Computed values

## Ir(111) (clean surface), MoCl5 adsorbed on a full inhibitor layer of aniline (bound by aniline → aniline*; 1.3 per nm²), 1.59 nm² cell
r2SCAN+rVV10 results
nearest-neighbor distance from the molecule's Cl to surface Ir: 2.44 Å
nearest-neighbor distance from the molecule's Mo to surface Ir: 2.32 Å
vertical distance of the precursor's Mo above the undisturbed layer's highest heavy atom: 0.3 Å
net QTAIM (Bader) charge of the adsorbed species: -1.00 e